DFT results

Compound & Symmetry & Case & Method & Remark & Mean electronic relative permittivity & Long-wavelength refractive index (mean over directions) \\
\hline
Sr6SnS8 & Fm-3m & on the lattice of Ca6SnS8 & DFT (PBEsol) & doubtful & 5.429 & 2.330 \\